| Formula | Case | Method | Remark | Spin-up minus spin-down s-electron count in the atomic PAW sphere [electrons] | l = 1 projected spin population in the atom's PAW augmentation sphere [electrons] | on-site d spin population (PAW sphere) [electrons] |
|---|---|---|---|---|---|---|
| amorphous InGaZnO4 (cooled at 3 K/ps) | Ga atom (neighbours O at 1.90, 1.93, 1.94, 1.98 and 1.98 Å; H at 2.11 Å; nearest metal Ga at 2.98 Å; 2.11 Å from the defect) at interstitial H (charge 0; as H on metal; nearest metals Zn at 1.7 Å, Ga at 2.1 Å, Ga at 2.6 Å, In at 2.9 Å and In at 3.3 Å) | r²SCAN | a learned potential made the glass; the structure isn't a minimum in HSE06; this form is never the stable one in HSE06 | -0.004 | -0.001 | 0.009 |